Computed values

We ran DFT (PBEsol) on the (0001) surface plane of Ta₂MoCo₉ (P-3m1) (thickness t = 18.6 Å) and found that its γ_surf is 3.04 J m⁻².
We ran DFT (PBEsol) on the (001) surface of Y3AlSe2 (Immm) (12.7 Å film) and found that its calculated Eg is 0.00 eV.
When La₂CoPt₃Ge₄ (C222) is calculated with HISS, the DOS within ~0.4 eV of EF is 0.355 states/eV per atom, the spin polarization near EF is -4.93 % and the largest on-site spin moment is 1.929 μ_B.
When a neutral Ga vacancy (site 6 of 8) in a sheet of Ga4Te2SeS (32-atom cell, from the pure elements) is calculated with r2SCAN+D3(BJ) (remark: doubtful: it includes the strain energy of another functional's geometry), the formation energy E_f is 2.24 eV.